First-principles data

Task: estimate the GGA-PBEsol result for a Zn_Mn center in hexagonal Mn3Al10 in P63/mmc, #194 (1 in 6) (remark: doubtful).
Answer: total magnetic moment per cell 3.852 μB